Nb2Ta3TiC3 (Cm, no. 8), (001) biaxial strain, ε_∥ = +2%, ε_⊥ = 0
functional: PET-OMat-S (machine-learned potential)
energy relative to the unstrained cell: 17.45 meV/atom
mean in-plane stress, positive in tension: 9.513 GPa

W2Ta2Se5Te3 (P3m1, no. 156), -2.25% biaxial strain parallel to (0001)
functional: PBE+D3(BJ)
energy relative to the unstrained cell: 8.707 meV/atom
mean in-plane stress, positive in tension: -3.251 GPa